[r²SCAN] Ga2Ti2Mg in P4/mbm, #127, (101)-oriented surface, thickness t = 9.2 Å: mean nearest-neighbour distance = 2.595 Å, separation of the film's two opposite outermost atomic planes = 8.345 Å, minimum distance between any two atoms = 2.460 Å
[SevenNet-l3i5 (machine-learned potential)] ZrAgYS4 in Imma, #74, iodine substituting for sulfur (next to 1 Ag, 2 Y and 1 Zr), site fraction 1/16: energy of substitution = 0.6 eV